{"compound": "Co4HfZrSi4", "space_group": "Cmmm", "method": "PBEsol", "mean nearest-neighbour (NN) distance of zirconium for a coordination number of 16 [Å]": 2.942}